With DFT-HSE06, we obtain for BaSnF4 (Amm2) a calculated minimum direct energy gap of 5.436 eV and a harmonic mean of the directional hole effective masses of 1.817 m0.
With WC, we obtain for LiHg2BSe4 (I-4) (+3% biaxial strain in the (001) plane, other dimensions held) a calculated minimum direct energy gap of 0.628 eV.
With DFT-PBEsol, we obtain for LiGaC (F-43m) (on the lattice of LiAlC) a calculated band gap of 0.94 eV.
With PET-OMAD-S (machine-learned potential), we obtain for SnSi3 (No. 8) a volume per atom of 23.1 Å^3/atom.
With DFT-r2SCAN, we obtain for CaBa4Te5 (No. 166) an E_form of -2.06 eV per atom.
Calculations on Al2Cd2ZnTe6 (No. 1) with r2SCAN+SOC yield a CBM effective mass of 0.17 m0.
With DFT-HSE06, we obtain for AlBN2 (R3m) (+1.5% shear strain between [1-100] and [0001]) a calculated band gap of 4.15 eV.
With MS1, we obtain for LuYO2H2 (No. 115) a volume per atom of 11.8 Å^3/atom.
Calculations on Mg4CsP2As (No. 123) with SG4 yield a volume per atom of 25.2 Å^3/atom.
With vdW-DF-C09, we obtain for CoC2N2S2 (No. 2) (remark: doubtful: the gap is so narrow that the bands may be inverted) a CBM effective mass of 1.80 m0.
Calculations on VCrB (Ima2) with rMS-RPBEl yield a volume per atom of 9.9 Å^3/atom.
Calculations on AuLaNaAs (No. 216) with DFT-PBEsol yield an E_form of -0.78 eV per atom.
Calculations on HgBeS2 (No. 122) with TPSS yield a CBM effective mass of 0.22 m0.
With rVV10, we obtain for Cr3Si-type PtTi3 a lowest zone-center optical phonon frequency (negative if imaginary) of 110.3 cm⁻¹.
With DFT (LDA), we obtain for H4GeNCl3 (No. 146) (at 1 GPa) a lowest zone-center optical phonon frequency (negative if imaginary) of 62.56 cm⁻¹.
With DFT-HSE06, we obtain for Zn5S3SeTe (No. 160) a volume per atom of 22.3 Å^3/atom.